Simulation summary

| Crystal | Space group | System | Method | V(host + one Mn atom) − V(host) [Å3] | Change in total magnetization of the cell upon insertion of one Mn atom [Bohr magnetons] |
|---|---|---|---|---|---|
| Mg2TeSe | R3m | interstitial Mn | r2SCAN+rVV10 | 8.2 | 3.52 |